Computed values

galena (lead(II) sulfide) (Fm3̄m), As at an interstitial site (Asᵢ) by r2SCAN+rVV10 -> nearest-neighbour As–S distance, charge state +1 2.47 Å, nearest-neighbour As–S distance, charge state -1 2.18 Å